formula, space group, system, functional, remark, result
MgAl2O4 spinel, -, point defect Pd_i, DFT-r2SCAN, the spin is unsure; a lower state may be missing, Pd local moment for q = +2 (PAW sphere) 1.28 μB; Pd local moment for q = +1 (PAW sphere) 0.70 μB
WO3, P21/c, point defect Pd_W, DFT-r2SCAN, the spin is unsure, Pd local moment for q = -3 (PAW sphere) 0.62 μB